At the r2SCAN level, ordered Ta₀.₅Nb₀.₅C (#74) shows an energy difference ΔE with respect to the R3̄m ordered configuration of 1.779 meV atom⁻¹.
According to PBE, ordered Sn₀.₅Ge₀.₅Te (#74) has an energy difference ΔE with respect to the R3̄m ordered configuration of 12.16 meV atom⁻¹.
According to PET-OMat-S (machine-learned potential), Hf₂CN (#74) has an energy difference ΔE with respect to the R3̄m ordered configuration of 1.520 meV atom⁻¹.
At the AM05 level, MgAl (Imma) (remark: doubtful: it includes the strain energy of another functional's geometry) shows an energy difference ΔE with respect to the R3̄m ordered configuration of -17.30 meV atom⁻¹.
At the PBEsol level, ordered Sc₀.₅Ga₀.₅N (#227) shows an energy difference ΔE with respect to the R3̄m ordered configuration of 6.323 meV atom⁻¹.
According to r²SCAN+rVV10, ordered Ba₀.₅Sr₀.₅F₂ (#227) (remark: doubtful: it includes the strain energy of another functional's geometry) has an energy difference ΔE with respect to the R3̄m ordered configuration of 0.280 meV atom⁻¹.
According to optB86b-vdW, Nb₂CN (#74) (remark: doubtful: it includes the strain energy of another functional's geometry) has an energy difference ΔE with respect to the R3̄m ordered configuration of 16.76 meV atom⁻¹.
According to PET-MAD-S 1.6 (machine-learned potential), ordered Hf₀.₅Zr₀.₅C (#123) has an energy difference ΔE with respect to the R3̄m ordered configuration of 1.372 meV atom⁻¹.